{"formula": "the reaction CH3C(CH2)(CH3)NH2* → CH3C(CH)(CH3)NH2* + H* on Rh(111)", "xc": "harmonic transition-state theory on RPBE//rev-vdW-DF2", "decadic logarithm of the forward rate coefficient in s⁻¹ at 200 °C": 8.9, "decadic logarithm of the forward rate coefficient in s⁻¹ at 300 °C": 9.6, "decadic logarithm of the forward rate coefficient in s⁻¹ at 400 °C": 10.1, "log10 of the reverse rate constant in s⁻¹ at 300 °C, per site at unit coverages": 7.5}
{"formula": "CH3NH2* → CH2NH2* + H* on the Si-terminated C54-TiSi2(111) surface", "xc": "harmonic transition-state theory on rev-vdW-DF2", "remark": "this method missed its lab check on barriers; the barrier may be too low, as DFT didn't follow the whole path", "decadic logarithm of the forward rate coefficient in s⁻¹ at 200 °C": -0.6, "decadic logarithm of the forward rate coefficient in s⁻¹ at 300 °C": 1.7, "decadic logarithm of the forward rate coefficient in s⁻¹ at 400 °C": 3.2, "log10 of the reverse rate constant in s⁻¹ at 300 °C, per site at unit coverages": 3.1, "log10 of the reaction probability per gas-surface collision at 300 °C": -8.5}
{"formula": "elementary step CH3C(C)CH* + * → CH3CC* + CH* on W(110)", "xc": "harmonic transition-state theory on r2SCAN+rVV10//rev-vdW-DF2", "remark": "the same calculation in rev-vdW-DF2 missed its lab check on barriers", "decadic logarithm of the forward rate coefficient in s⁻¹ at 200 °C": 8.7, "decadic logarithm of the forward rate coefficient in s⁻¹ at 300 °C": 9.4, "decadic logarithm of the forward rate coefficient in s⁻¹ at 400 °C": 9.9, "log10 of the reverse rate constant in s⁻¹ at 300 °C, per site at unit coverages": -3.5}
{"formula": "NiHCl* → NiCl* + H* on Al/Ni-terminated NiAl(110)", "xc": "harmonic transition-state theory on rev-vdW-DF2", "remark": "this method missed its lab check on barriers", "decadic logarithm of the forward rate coefficient in s⁻¹ at 200 °C": 10.4, "decadic logarithm of the forward rate coefficient in s⁻¹ at 300 °C": 10.9, "decadic logarithm of the forward rate coefficient in s⁻¹ at 400 °C": 11.3, "log10 of the reverse rate constant in s⁻¹ at 300 °C, per site at unit coverages": 11.5}
{"formula": "elementary step HCOOH* + * → HCO* + OH* on Ru(10-15)", "xc": "harmonic transition-state theory on RPBE//rev-vdW-DF2", "decadic logarithm of the forward rate coefficient in s⁻¹ at 200 °C": 9.1, "decadic logarithm of the forward rate coefficient in s⁻¹ at 300 °C": 9.9, "decadic logarithm of the forward rate coefficient in s⁻¹ at 400 °C": 10.4, "log10 of the reverse rate constant in s⁻¹ at 300 °C, per site at unit coverages": 2.5, "log10 of the reaction probability per gas-surface collision at 300 °C": -3.0}
{"formula": "COH* dissociation into OH* and C* on the Al/Sc-terminated Al3Sc(111) surface", "xc": "harmonic transition-state theory on optB88-vdW//rev-vdW-DF2", "remark": "the same calculation in rev-vdW-DF2 missed its lab check on barriers; no saddle, as the path falls straight to the products", "decadic logarithm of the forward rate coefficient in s⁻¹ at 200 °C": 8.9, "decadic logarithm of the forward rate coefficient in s⁻¹ at 300 °C": 9.7, "decadic logarithm of the forward rate coefficient in s⁻¹ at 400 °C": 10.2}
{"formula": "surface reaction SiHCl2_ads → SiHCl_ads + Cl_ads on single-crystal Ir(111)", "xc": "harmonic transition-state theory on rev-vdW-DF2", "remark": "this method missed its lab check on barriers", "decadic logarithm of the forward rate coefficient in s⁻¹ at 200 °C": 9.4, "decadic logarithm of the forward rate coefficient in s⁻¹ at 300 °C": 9.9, "decadic logarithm of the forward rate coefficient in s⁻¹ at 400 °C": 10.3, "log10 of the reverse rate constant in s⁻¹ at 300 °C, per site at unit coverages": 6.2}
{"formula": "elementary step SiF2CH3* → CH3* + SiF2* on Si-terminated IrSi(011) (b < a < c setting)", "xc": "harmonic transition-state theory on RPBE//rev-vdW-DF2", "decadic logarithm of the forward rate coefficient in s⁻¹ at 200 °C": 6.0, "decadic logarithm of the forward rate coefficient in s⁻¹ at 300 °C": 7.2, "decadic logarithm of the forward rate coefficient in s⁻¹ at 400 °C": 8.1, "log10 of the reverse rate constant in s⁻¹ at 300 °C, per site at unit coverages": 1.5}